silicon (111) surface, initially bare with a (2×2) adatom and rest-atom structure, with 15.6 × 10¹⁴ Cl atoms/cm² adsorbed, 1.53 nm^2 surface supercell; r2SCAN+rVV10 (remark: a rebuilt layer, which a real surface needn't reach; this method missed its lab check on level shifts); vacuum potential energy step change from the unmodified surface, relative to the deep-slab potential: 1.01 eV
rearranged bare β-Si₃N₄(0001) after 3-for-1 replacement of nitrogen by bromine (2.0 N replaced per nm²), 1.50 nm^2 surface supercell; RPBE//r2SCAN+rVV10 (remark: a rebuilt layer, which a real surface needn't reach); vacuum potential energy step change from the unmodified surface, relative to the deep-slab potential: 0.25 eV
hexagonal 4H-SiC(112̄0), initially bare, with I adsorbed at 3.7 per nm², 1.07 nm^2 surface supercell; r2SCAN+rVV10 (remark: this method missed its lab check on level shifts); vacuum potential energy step change from the unmodified surface, relative to the deep-slab potential: -0.23 eV
GaN(10-10), with one OH on each top Ga and one H on each top N, after replacing 1.0 OH per nm² by Cl, 0.99 nm² cell; HSE06//r2SCAN+rVV10; vacuum potential energy step change from the unmodified surface, relative to the deep-slab potential: 0.26 eV
initially bare tetragonal SrTiO3(001), SrO-ended, after replacing 7.4 O per nm² by S, 1.21 nm^2 surface supercell; r2SCAN+rVV10 (remark: a rebuilt layer, which a real surface needn't reach); vacuum potential energy step change from the unmodified surface, relative to the deep-slab potential: 2.94 eV
H-terminated Ge(100)-(2×1), one H per dimer atom, with 0.8 HCl per nm² adsorbed, 1.28 nm^2 surface supercell; rev-vdW-DF2//r2SCAN+rVV10 (remark: a rebuilt layer, which a real surface needn't reach; r2SCAN+rVV10 missed its lab check on level shifts); vacuum potential energy step change from the unmodified surface, relative to the deep-slab potential: 0.29 eV
a rearranged form of α-cristobalite SiO2(101) with NH2, after replacing 2.5 NH2 per nm² by F, 1.63 nm² cell; HSE06//r2SCAN+rVV10 (remark: the surface is metastable, as it has a lower form); vacuum potential energy step change from the unmodified surface, relative to the deep-slab potential: 1.28 eV